With PBEsol, we obtain for a selenium substitutional on sulfur in ZnGaPS (R3m) (1 of 7 replaced) a substitution energy of 0.3 eV.
With r²SCAN, we obtain for a phosphorus substitutional on chlorine (site 2 of 5) in Sc7Cl10 (scandium chloride) (C2/m) (1 of 20 replaced) (remark: doubtful: it includes the strain energy of another functional's geometry) a substitution energy of 2.7 eV.